| formula | space group | system | theory | remark | Si-29 contact hyperfine constant [MHz] | ²⁹Si dipolar hyperfine coupling T (A∥ = a_iso + 2T) [MHz] |
|---|---|---|---|---|---|---|
| 3C-SiC | F-43m | Zn on Si's site, 3C polytype, charge 0, spin 1, about C3v symmetry, nucleus: Si with 4 C at 1.85 to 1.89 Å, 1.85 Å from the atom with the most spin, mean of 3 alike | r2SCAN on HSE06 geometries | the isotropic part lacks core polarization | 10.3 | 0.23 |